Simulation summary

Compound & Symmetry & Theory & Result \\
\hline
MgZn2Se3 & P-4m2 & PBEsol & elastic stiffness coefficient c$_{13}$ 48.74 GPa; elastic stiffness coefficient c$_{33}$ 79.81 GPa; elastic stiffness coefficient c$_{44}$ 29.06 GPa; Hill-averaged Poisson ratio 0.329; v$_{L}$ (polycrystal) 4.385 km/s; isotropic aggregate V$_{S}$ 2.213 km/s \\
AgZrSi & P-6m2 & PBEsol & elastic stiffness coefficient c$_{13}$ 106.2 GPa; elastic stiffness coefficient c$_{33}$ 159.7 GPa; elastic stiffness coefficient c$_{44}$ 87.68 GPa; Drude plasma energy ħω_p averaged over directions 2.506 eV; ab-plane unscreened plasma frequency 2.228 eV; intraband plasma frequency ω$_{p}$ (E ∥ c) 2.986 eV \\
Mg2CdTeO6 & R3 & PBEsol & elastic stiffness coefficient c$_{13}$ 79.78 GPa; elastic stiffness coefficient c$_{33}$ 212.2 GPa; elastic stiffness coefficient c$_{44}$ 47.05 GPa; Hill-averaged Poisson ratio 0.316; v$_{L}$ (polycrystal) 6.162 km/s; isotropic aggregate V$_{S}$ 3.193 km/s \\
HfZr3I8 & R3m & rVV10 & elastic stiffness coefficient c$_{13}$ 13.21 GPa; elastic stiffness coefficient c$_{33}$ 41.66 GPa; elastic stiffness coefficient c$_{44}$ 9.26 GPa; Hill-averaged Poisson ratio 0.255 \\
LaFI$_{2}$ & P6$_{3}$/mmc & PBEsol+D3 & elastic stiffness coefficient c$_{13}$ 11.55 GPa; elastic stiffness coefficient c$_{33}$ 34.36 GPa; elastic stiffness coefficient c$_{44}$ 11.21 GPa; Hill-averaged Poisson ratio 0.265 \\
NaLaOS & P4/nmm & optB88-vdW & elastic stiffness coefficient c$_{13}$ 37.23 GPa; elastic stiffness coefficient c$_{33}$ 92.77 GPa; elastic stiffness coefficient c$_{44}$ 27.16 GPa; Hill-averaged Poisson ratio 0.270; v$_{L}$ (polycrystal) 4.995 km/s; isotropic aggregate V$_{S}$ 2.806 km/s \\
Al7NAs6 & R3 & PBEsol & elastic stiffness coefficient c$_{13}$ 43.79 GPa; elastic stiffness coefficient c$_{33}$ 163.7 GPa; elastic stiffness coefficient c$_{44}$ 38.53 GPa; Hill-averaged Poisson ratio 0.275; empirically estimated Vickers hardness 6.595 GPa; v$_{L}$ (polycrystal) 6.089 km/s \\
Ca3Lu4O9 & R32 & PBEsol & elastic stiffness coefficient c$_{13}$ 66.86 GPa; elastic stiffness coefficient c$_{33}$ 252.1 GPa; elastic stiffness coefficient c$_{44}$ 42.95 GPa; Hill-averaged Poisson ratio 0.313; v$_{L}$ (polycrystal) 5.425 km/s; isotropic aggregate V$_{S}$ 2.830 km/s \\
RhFr$_{2}$F$_{5}$ & P4/mmm & PBEsol & elastic stiffness coefficient c$_{13}$ 16.49 GPa; elastic stiffness coefficient c$_{33}$ 92.67 GPa; elastic stiffness coefficient c$_{44}$ 12.02 GPa; maximum site-projected spin moment 0.108 μB; Hill-averaged Poisson ratio 0.278; v$_{L}$ (polycrystal) 2.654 km/s \\
Sc2SiO5 & I41/amd & PBEsol & elastic stiffness coefficient c$_{13}$ 111.0 GPa; elastic stiffness coefficient c$_{33}$ 218.6 GPa; elastic stiffness coefficient c$_{44}$ 93.42 GPa; Hill-averaged Poisson ratio 0.275; v$_{L}$ (polycrystal) 9.417 km/s; isotropic aggregate V$_{S}$ 5.248 km/s \\
Cu$_{2}$AgMg & I-4m2 & PBEsol & elastic stiffness coefficient c$_{13}$ 94.47 GPa; elastic stiffness coefficient c$_{33}$ 133.5 GPa; elastic stiffness coefficient c$_{44}$ 59.46 GPa; Drude plasma energy ħω_p averaged over directions 8.430 eV; ab-plane unscreened plasma frequency 8.273 eV; intraband plasma frequency ω$_{p}$ (E ∥ c) 8.736 eV \\
InZnZrHf & P4mm & PBEsol & elastic stiffness coefficient c$_{13}$ 87.99 GPa; elastic stiffness coefficient c$_{33}$ 154.6 GPa; elastic stiffness coefficient c$_{44}$ 76.42 GPa; Hill-averaged Poisson ratio 0.305; v$_{L}$ (polycrystal) 4.256 km/s; isotropic aggregate V$_{S}$ 2.254 km/s \\